cubic TaN(100)/bcc W(100), lattice match 4
functional: r2SCAN+rVV10
ideal work of separation: 3.94 J/m^2
minimum atom–atom distance between film and substrate: 2.18 Å
contact potential difference (CPD): -1.47 eV

P-3m1 Ge2Sb2Te5(0001) on P21/c CaTiSiO5(100)
functional: r2SCAN+rVV10
ideal work of separation: 0.352 J/m^2
minimum atom–atom distance between film and substrate: 3.07 Å
interface dipole potential step ΔV: -0.0813 eV